Within PBEsol, a sheet of As4P3Br3 (+2.4% uniaxial strain along a shortest lattice vector, other dimensions held) (remark: doubtful) is found to have an ionization potential of 5.4 eV.
Within mBJ, Al2B2N3As (Pmm2) is found to have a hole mass (harmonic mean over directions) of 1.759 m_e.
Mn2Co3Ni3 (Pmm2) was studied in MEAM (force field) (remark: without LO-TO splitting), where its top optical phonon equals 294 cm⁻¹.
Within PBE, Cd2CuO3 (Immm) is found to have a density of states within about 0.2 eV of the Fermi level of 0.137 states/eV per atom.
Fe2CoAl (P4/mmm) was studied in PBEsol, where its density of states within about 0.2 eV of the Fermi level equals 0.938 states/eV per atom, its mean Fermi velocity equals 2.414 10⁵ m/s, its spin polarisation near the Fermi level equals -60.18 % and its largest spin moment on one atom equals 1.942 μB.
Within PBE, ScInN2 (P-3m1) is found to have a mean electron mass of 0.37 electron masses.
Within r²SCAN, Ta3Mo2CrN6 (P3m1) (+1% biaxial strain in the (0001) plane, other dimensions held) is found to have a calculated band gap of 0.0 eV.
Within r²SCAN, AuAg9InSn (P4mm) (-1% uniaxial strain along [001]) is found to have a volume of 18 Å³ per atom.
PtNi3Si4 (Pm) (at 5 GPa) was studied in LDA, where its density of states within about 0.2 eV of the Fermi level equals 0.257 states/eV per atom.
Within PBE, Pb3S2Se (P-3m1) (+1.5% uniaxial strain along [0001], other dimensions held) (remark: without LO-TO splitting) is found to have a top optical phonon of 216 cm⁻¹.
InLiO (C2/m) was studied in PBEsol, where its energy of formation equals -1.1 eV per atom.
Li7NbO6 (R3) (+3% biaxial strain in the (10-10) plane) was studied in PET-OMAD-S (machine-learned potential), where its energy relative to the unstrained cell equals 8.941 meV/atom and its mean in-plane stress, positive in tension equals 5.022 GPa.
Within PBEsol, ZrPt3Si4 (Pm) (+3% biaxial strain in the (001) plane) is found to have a lattice constant a of 5.858 Å, a lattice constant b of 3.733 Å, a lattice constant c of 5.930 Å, a density of 10.10 g/cm³, a mean distance to the nearest neighbour of 2.467 Å and a shortest distance from Pt to its first shell of neighbours of 2.399 Å.
Hf2Zr2N3 (R3m) was studied in LDA, where its calculated band gap equals 0.0 eV.
Within PET-OMat-S (machine-learned potential), TaNb3N4 (C2/m) is found to have an energy of formation of -1.0 eV per atom.
CuFeP (P-62m) was studied in PBEsol, where its density of states within about 0.2 eV of the Fermi level equals 0.543 states/eV per atom, its spin polarisation near the Fermi level equals 2.65 % and its largest spin moment on one atom equals 1.925 μB.
TiSiC2 (P3m1) (+0.75% biaxial strain in the (0001) plane) was studied in RPBE (remark: doubtful), where its mean electron mass equals 0.26 electron masses.
Within mBJ, cubic cesium lead fluoride is found to have a calculated band gap of 4.2 eV.
Within PBE, NdFeO3 (neodymium orthoferrite) (Pm-3m) (at 15 GPa) (remark: not the ground state) is found to have a density of states within about 0.2 eV of the Fermi level of 2.203 states/eV per atom, a spin polarisation near the Fermi level of 44.09 % and a largest spin moment on one atom of 3.028 μB. In the lab, NdFeO3 (orthorhombic perovskite, Pnma) at ambient pressure shows an ordered moment of 4.6 μB (for Fe, neutron diffraction).
Within PBE, zinc-blende gallium bismuthide (remark: without LO-TO splitting) is found to have a top optical phonon of 172 cm⁻¹.
Within PET-OMAD-S (machine-learned potential), InAl2BP4 (P3m1) (+0.75% uniaxial strain along [0001]) is found to have a volume of 19 Å³ per atom.
MgCd4Se2Te3 (I-4m2) (+1.5% uniaxial strain along [110]) was studied in LDA, where its hole mass (harmonic mean over directions) equals 0.176 m_e, its energy relative to the unstrained cell equals 0.603 meV/atom and its uniaxial stress, positive in tension equals 0.438 GPa.
Within PET-MAD-S 1.6 (machine-learned potential), ZnCdSc4Se8 (C2) is found to have a lowest optical phonon at the zone centre (negative if imaginary) of 31.03 cm⁻¹.
CdHgSeTe (R3m) (+3% biaxial strain in the (0001) plane) was studied in HSE06+D3(BJ), where its calculated band gap equals 0.3 eV.